Computed values

Within GGA-PBEsol, O diffusion along the Σ7 (321)[-111] symmetric tilt grain boundary in bcc Mo (remark: the same calculation in r2SCAN missed its lab check; the path in the bulk is nearly flat, and its top is unsure) is found to have an activation energy in the easiest direction minus the bulk's of 0.41 eV and an activation energy in the easiest direction minus the bulk's, plus the segregation energy of -1.95 eV.